| Compound | Space group | System | Method | Remark | Heat of formation [eV atom⁻¹] |
|---|---|---|---|---|---|
| TiPt3Cu2 | #65 | - | DFT (LDA) | - | -0.58 |
| Cr3Se4 | #148 | - | MACE-MPA-0 (machine-learned potential) | - | -0.44 |
| VIrCoGa | #216 | - | DFT-HSE06 | doubtful: it includes the strain energy of another functional's geometry | -0.69 |
| Ni5Ge2Si3 | P2/m | - | r2SCAN+rVV10 | doubtful: it includes the strain energy of another functional's geometry | -0.19 |
| ordered Sc3Sb2Se0.5S0.5 | #5 | - | DFT-r2SCAN | - | -1.38 |
| AgLi8 | #139 | - | BEEF-vdW | - | -0.07 |
| RePt3 | #194 | - | DFT-PBEsol | - | 0.02 |
| CrSBr | C2/m | - | DFT-HSE06 | doubtful: it includes the strain energy of another functional's geometry | -1.07 |
| Ni5IrGe3 | #38 | - | DFT-PBEsol | - | -0.31 |
| ScAl6BN8 | #156 | - | optB88-vdW | doubtful: it includes the strain energy of another functional's geometry | -1.49 |
| In2AlSe4 | #112 | - | DFT-r2SCAN | - | -0.68 |
| ordered MgGeP1.5As0.5 | #38 | P1 order with 50% unlike pairs | DFT (LDA) | doubtful: it includes the strain energy of another functional's geometry | -0.17 |
| Ag4SiCO6 | #6 | - | SCAN | - | -1.19 |
| C10H4O2Se4 | P-1 | - | r2SCAN+rVV10 | - | -0.06 |
| ScInCS | #10 | - | OFR2 | doubtful: it includes the strain energy of another functional's geometry | -0.61 |
| SrAu2Al2 | #129 | - | DFT-r2SCAN | - | -0.70 |
| IrPt8 | #139 | - | SCAN+rVV10 | doubtful: it includes the strain energy of another functional's geometry | 0.05 |
| MgScPt4Ge2 | Amm2 | - | DFT-PBEsol | - | -0.81 |
| MnFe4Co2Pd | #139 | - | RPA@PBEsol | doubtful: it includes the strain energy of another functional's geometry | -0.01 |
| SrPb2Te2Se | #71 | - | PET-OMat-S (machine-learned potential) | - | -0.91 |
| W3TiSe8 | #187 | - | r2SCAN+D3(BJ) | - | -0.74 |
| LaPdSn2 | #129 | - | optPBE-vdW | doubtful: it includes the strain energy of another functional's geometry | -0.65 |
| Hf2TaGe6 | C222 | - | MS0 | doubtful: it includes the strain energy of another functional's geometry | -0.43 |
| AgAlSnS4 | #5 | - | DFT-r2SCAN | - | -0.66 |